| compound | case | theory | remark | result |
|---|---|---|---|---|
| amorphous InGaZnO4 of low density (5.53 g/cm³) | Zn atom (bonded to 4 O at 1.93 to 2.09 Å), defect-free, quenched sample 8 | r2SCAN | such values missed their lab check; a learned potential made the glass | electric quadrupole interaction constant C_Q(⁶⁷Zn) 27.9 MHz; EFG asymmetry parameter η 0.27 |
| amorphous indium-zinc oxide (1:5 In:Zn) | Zn atom (bonded to 5 O; 3.74 Å from the defect) at an O vacancy holding one H (charge +1; as H on metal; the missing O was bonded to 4 Zn; nearest metals Zn at 1.8 Å, Zn at 1.8 Å, Zn at 2.4 Å, Zn at 2.9 Å and Zn at 3.1 Å) | LAK on r²SCAN geometries | such values missed their lab check; a learned potential made the glass | electric quadrupole interaction constant C_Q(⁶⁷Zn) 16.0 MHz |